Computed values

Ag₂UO₄ (space group No. 139); DFT-LDA; calculated smallest direct gap: 1.218 eV